Computed values

TiPt2S2Se4 in Cm, #8, with the lattice vectors of ZrPt2S2Se4 | HSE06+D3 | avg. NN distance rNN 2.434 Å | average distance from the Ti site to its 6 nearest neighbors 2.507 Å
Fe2Ir4Cu3 in C2/m, #12 | PET-OMat-S (machine-learned potential) | mean atomic volume 13.1 Å^3/atom
gold(III) chloride in P21/c, #14, P = 2 GPa | TASK | calculated direct band gap 1.657 eV
stibnite antimony trisulfide | mBEEF | calculated direct band gap 1.657 eV; vs measured: smallest direct gap 1.72 eV (single crystal, optical absorption)